Computed values

| crystal | space group | case | method | remark | result |
|---|---|---|---|---|---|
| Ge2STe | Pmc21 | sheet, 4 layers | optB88-vdW | doubtful | ionization potential 4.1 eV |
| scheelite-type cesium pertechnetate | - | - | SevenNet-l3i5 (machine-learned potential) | - | volume 23 Å³ per atom |